[r2SCAN+rVV10] Sn6Sb2AsTe3 (No. 12): E_f = -0.12 eV/atom
[r2SCAN] Ba3CaLa2Cu6O14 (Cmm2): E_f = -2.04 eV/atom
[r2SCAN] europium osmium rhodium boride (EuOsRhB2) (No. 22): E_f = -0.57 eV/atom
[r2SCAN] Ba-Sr-Au-Zn compound Ba3Sr3AuZn2 (No. 44): E_f = -0.21 eV/atom
[r2SCAN+rVV10] francium rubidium gold phosphide (FrRb2Au3P2) (No. 166): E_f = -0.57 eV/atom
[r2SCAN+rVV10] RbAgTiCl6 (P312): E_f = -1.71 eV/atom
[r2SCAN] La-Co-Zn compound La2Co5Zn12 (No. 166): E_f = -0.17 eV/atom
[r2SCAN] Mg-Pd-Sn compound Mg2PdSn (No. 194): E_f = -0.45 eV/atom